DFT results

(11-20) trigonal CGeSi surface (space group P3m1), film 5.0 angstroms in thickness by GGA-PBEsol → E<sub>vac</sub> − E<sub>F</sub> 4.90 eV